At the DD-r²SCAN level, an interstitial N atom complexed with an interstitial O atom in diamond cubic Si (μ_tot(q = +1) = 0 μB, μ_tot(q = 0) = 1 μB) (remark: one charge is never the lowest (negative U); one vibration describes it poorly; the carrier changes its orbital on the way; such barriers missed their lab check, and real ones can be far lower) shows a classical thermal barrier for hole capture from the 1D configuration-coordinate model, starting charge state 0 of 0.29 eV.
According to LAK on r²SCAN geometries, an O atom (bonded to 1 In, 1 Ga and 1 Zn; 3.70 Å from the defect) at interstitial H (charge -1; as a hydroxyl; nearest metals Zn at 2.3 Å, Zn at 2.4 Å, Zn at 2.5 Å, In at 2.9 Å and Zn at 2.9 Å) in amorphous In-Ga-Zn oxide (In:Ga:Zn = 5:1:6) (remark: such values missed their lab check; a learned potential made the glass; it may ionize in a larger cell; metals trap two of the electrons, and in HSE06 such forms are almost never as stable as charge +1; includes a lasting rearrangement of the glass) has a nuclear quadrupole coupling constant C_Q of ¹⁷O of 4.79 MHz.